bare NiSi(010), in the setting Pnma, whose b is the shortest axis, surface Ni atom (bonded to 4 Si, and to 2 Si of the adsorbate; 0.2 Å above the adsorbate-free surface's top heavy atom) beside reacted Si2H6 (split into H4Si2 (on Ni) and 2 × H (on Si)), coverage 0.89 per nm²
functional: r²SCAN on r²SCAN+rVV10 geometries
remark: the thin slab distorts; the surface is metastable, as it has a lower form; other products may be lower
Bader effective charge of nickel in the ground state: -0.64 e
final-state Bader charge of Ni, including the core-hole charge: -0.21 e

hydrogenated amorphous carbon (a-C:H) with 36% H (modelled as C96H54), one triplet O2 molecule, at one cell's bottleneck, in a ring of 26 C atoms, centred 1.43 Å from the nearest atom of the undisturbed glass, closest contact O to H 1.70 Å
functional: r²SCAN+rVV10
remark: not checked against measurements; the glass is a bond-switching model; the search can miss sites where the gas takes an electron or reacts; another electronic state may be lower
overall diffusion barrier along the optimal minimum-energy path (MEP) through the glass, referenced to the lowest-energy site: 1.96 eV

amorphous In-Ga-Zn oxide (In:Ga:Zn = 5:1:6), In atom (bonded to 6 O; 3.77 Å from the defect) at interstitial H (charge -1; as H on metal; nearest metals Zn at 1.7 Å, Zn at 1.8 Å, In at 2.6 Å, In at 2.9 Å and Ga at 3.0 Å)
functional: r2SCAN meta-GGA
remark: such values missed their lab check, which had only other elements; a learned potential made the glass; usually not the lowest form at this charge
QCC C_Q for In-115: -403 MHz
quadrupolar asymmetry parameter ηQ: 0.40

amorphous 2:1:3 indium-gallium-zinc oxide, O atom (bonded to 2 In and 2 Zn; 3.11 Å from the defect) at interstitial H (charge -1; as a hydroxyl; nearest metals In at 2.5 Å, Zn at 2.7 Å, In at 2.8 Å, In at 2.8 Å and In at 3.1 Å)
functional: r2SCAN meta-GGA
remark: not checked against measurements; a learned potential made the glass; it may ionize in a larger cell; metals trap two of the electrons, and in HSE06 such forms are almost never as stable as charge +1; includes a lasting rearrangement of the glass; without the cell's charged background, about 0.2 eV higher per unit of positive charge; with the core hole its sign may differ
initial-state oxygen 1s core-electron binding energy minus its mean value in the film without defects: -0.25 eV
change in the atom's initial-state O 1s binding energy on introducing the defect: -0.03 eV

added Ir atom in a-Si₃N₄, midgap Fermi level
functional: r²SCAN+rVV10 on r²SCAN geometries
remark: not checked against measurements; a learned potential made the glass; no lower charge was tried; the guest binds to a flaw of the glass in some cells
thermodynamically stable charge state: -1 e

thermal ALD of RhSi on Si-terminated MnP-type RhSi(011) (axes b < a < c) from [RhCl(CO)2]2, then SiHCl3, then H2, doses: 10 Pa for 2 s then 100 Pa for 10 s then 100 Pa for 10 s, with 5 s purges
functional: a mean-field microkinetic model on optB88-vdW//rev-vdW-DF2 (worse than guessing on published processes)
remark: this model missed its lab check; growth from the precursor alone may be false; the model has no sink for the precursor's carbon, so any that stays limits growth; saturation is unsure, as dense layers rebuild the surface; unlimited, CVD-like growth from an endless supply of gas, off the film's composition
net Rh growth per cycle at 400 °C: 23 atoms/nm²
net Si growth per cycle at 400 °C: 12 atoms/nm²

gas-phase dissociative ionization e⁻ + AlMe2(OSiH3) → AlMe2 + SiH3O⁺ (rearranged) + 2 e⁻
functional: CCSD(T)//ωB97X-D3(BJ)
remark: not checked against measurements
reaction threshold energy from thermochemistry at 0 K: 12.16 eV

amorphous InGaZnO4, In atom (bonded to 6 O; 3.16 Å from the defect) at interstitial H (charge +1; as a hydroxyl; nearest metals In at 2.5 Å, Ga at 2.5 Å, Zn at 2.5 Å, In at 2.5 Å and In at 3.0 Å)
functional: r2SCAN meta-GGA
remark: such values missed their lab check, which had only other elements; a learned potential made the glass
QCC C_Q for In-115: -99 MHz
quadrupolar asymmetry parameter ηQ: 0.70

H_i defect in amorphous In-Ga oxide, cation ratio In:Ga = 1:5
functional: HSE06 hybrid DFT
remark: a learned potential made the glass; probably too shallow; leaves out levels buried in the valence band
std. dev. over sites of the occupied H KS level, charge -1: 0.22 eV

Mn_Mo point defect in suspended monolayer 2H-MoTe₂
functional: HSE06 hybrid DFT
remark: may be a broken-symmetry spin state; such sites, shapes and spins missed their lab check
spin magnetic moment per supercell, charge state +1: 0.0 μB
spin magnetic moment per supercell, charge state 0: 1 μB
spin magnetic moment per supercell, charge state -1: 2 μB
spin magnetic moment per supercell, charge state -2: 3 μB

hydroxylated monoclinic HfO₂(1̄11) surface (2.3 terminal OH/nm², 2.3 bridging OH/nm²), surface Hf atom (bonded to 6 O, and to Xe of the adsorbate; 1.9 Å below the adsorbate-free surface's top heavy atom) beside reacted XeF2 (split into Xe (on Hf) and 2 × F (on Hf)), at a coverage of 0.76/nm²
functional: PBEsol ΔSCF on r²SCAN+rVV10 geometries
remark: its lab check passed, but had no case like this; other products may be lower; less sure for a transition metal in a compound
Hf 4f7/2 core-level shift with respect to the substrate line: 0.07 eV

gaseous AlMe2, name: dimethylaluminium
functional: ωB97M-V//ωB97X-D3(BJ)
cation relaxation energy (E_relaxed − E_neutral geometry): -0.90 eV
E(anion, optimized) − E(anion, neutral geometry): -0.25 eV

IrF₆ + Al → IrF₅ + AlF reaction with all species adsorbed on Ir(111)
functional: optB88-vdW//rev-vdW-DF2
remark: this method puts whole depositions too far uphill
reaction energy relative to isolated adsorbed species, without coadsorbate interactions: -3.03 eV

a Si dangling bond (backed by two N and one O) near the interface of Si4O5N2 on Si(001), 1.9 Å into the amorphous Si4O5N2 from interface 1, total charge 0, reaction: Si• + NH3 → Si-NH2 + H
functional: r2SCAN meta-GGA
remark: one path at one site in one model; the bonds that change differ from those named; the released atom ends up bonded, not free; not checked against measurements
activation energy of the reverse reaction: 1.18 eV

methylated amorphous SiO2 (a model of SiOCH), with 2.8 Si-CH3 and 1.4 OH per nm², full inhibitor layer of trimethoxy(propyl)silane (bound by Si(nPr)(OMe)3 + H* → SiC5H13O2* + CH4O), 1.45 nm² cell, 0.7 molecules per nm²
functional: r²SCAN+rVV10
remark: another form might fill its gaps; one patch of a glass that a learned potential made; the slab may have a lower form; this layer may not form
fractional surface coverage by the molecules' van der Waals spheres: 0.32
diameter of the largest gap in the layer: 8.2 Å
mean thickness of the molecular layer, from the surface to each molecule's top atom: 3.7 Å

vapor-phase ligand metathesis of Rh(CH₂CHCH₂)(CO)₂ with Zn(C₂H₅)₂ giving Rh(C₂H₅)(CO)₂ and Zn(CH₂CHCH₂)(C₂H₅)
functional: ωB97X-D3(BJ)
molar reaction entropy ΔrS at T = 298 K and p = 1 bar: 13.8 J/(mol K)
zero-point energy correction to the reaction enthalpy: -4.5 kJ mol⁻¹